Simulation summary

Crystal  Symmetry  Case  Theory  Remark  Result
Fe₂CrCSn  P4/mmm  -  rVV10  doubtful; without LO-TO splitting  top zone-centre optical mode 602 cm^-1
RbHfBr3  P63/mmc  -  LDA  -  average DOS within approximately ±0.2 eV of the Fermi level 0.489 states/eV per atom
ordered Ga₀.₂₅Al₀.₇₅P₀.₂₅Sb₀.₇₅  R3m  -  LDA  -  average DOS within approximately ±0.2 eV of the Fermi level 0.040 states/eV per atom
Mg₃Y₃AuSi₂  P6̄2m  -  LDA  -  volume 20 Å³/atom
ScIrCoGe  F-43m  -  r2SCAN  -  mass per unit volume 10.61 g cm⁻³; mean nearest-neighbour distance 2.657 Å; lattice constant a 6.135 Å; average of the 8 shortest interatomic distances from the Ge site 2.657 Å
Ta3Mn5Co3Zn  P3m1  -  r2SCAN  doubtful  average DOS within approximately ±0.4 eV of the Fermi level 0.951 states/eV per atom; degree of spin polarisation around EF -15.30 %; maximum site-projected spin moment 2.368 μ_B
TiAg₃  Fm3̄m  -  v2-sregTM  -  reflectivity R(λ = 589 nm) 45.63 %; 589 nm refractive index 2.864; Im(ñ) at 589 nm 2.478; 193 nm refractive index 1.234; Im(ñ) at 193 nm 1.948
Co₂MnGa  P4/mmm  P4/mmm (form 1) before relaxation  r2SCAN  -  lattice constant a 2.882 Å; length of lattice vector c 5.643 Å; mass per unit volume 8.592 g cm⁻³; mean nearest-neighbour distance 2.476 Å; minimum pair distance r_min around Co sites 2.474 Å
Ta₂VMn₃  P6₃/mmc  -  MACE-MPA-0 (machine-learned potential)  -  formation enthalpy -0.3 eV atom⁻¹
C₂H₆Cl₅TaTe  Cmc2₁  -  HSE06+D3(BJ)  doubtful: the result may have an error that comes from the set-up or the analysis  hole eff. mass (directional harmonic avg.) 1.997 m0
C₆Br₆  P2₁/c  +1.5% (100) biaxial strain, out-of-plane dimension fixed  HSE06+D3  -  computed Eg (direct) 3.691 eV; hole eff. mass (directional harmonic avg.) 2.384 m0; ΔE vs. the undeformed cell 0.168 meV/atom; average in-plane stress (tensile positive) 0.158 GPa
FeB-type TiSi  Pnma  -  r²SCAN+D3(BJ)-ATM  -  average DOS within approximately ±0.2 eV of the Fermi level 0.273 states/eV per atom